Calculated properties

crystal optics for second-harmonic generation (r2SCAN+rVV10's bands, shifted to HSE06's gap) gives CsIO3 (space group R3m, no. 160) (wavelength: 1064) a Δn at 1064 nm of 0.109 and a shortest phase-matching SHG output wavelength of 312 nm.
crystal optics for second-harmonic generation (r2SCAN's bands, shifted to HSE06's gap) gives HBO2 (space group P2_12_12_1, no. 19) (wavelength: 1064) a Δn at 1064 nm of 0.078 and a shortest phase-matching SHG output wavelength of 169 nm.